First-principles data

* Mg4S2SeTe in No. 99: PET-MAD-S 1.6 (machine-learned potential) formation energy from the elements -1.41 eV atom⁻¹
* Mn3Si in No. 225: AM05 electronic density of states near the Fermi level (within about 0.2 eV) 1.073 states/eV per atom, Fermi-surface average of vF 1.770 10⁵ m/s, spin polarisation near the Fermi level 65.77 %, max. atomic spin moment ms 2.034 Bohr magnetons [experiment: ordered moment = 0.19 μB (D0_3, for Mn, 4.2 K, B/D sites)]
* SnTi4AgC2 in No. 187: HSE06 hybrid DFT electronic density of states near the Fermi level (within about 0.2 eV) 0.446 states/eV per atom
* Cu2AlBS4 in I-4, -0.8% biaxial strain in the (001) plane: HISS (remark: without LO-TO splitting) maximum zone-center phonon frequency (no LO-TO splitting) 668 cm^-1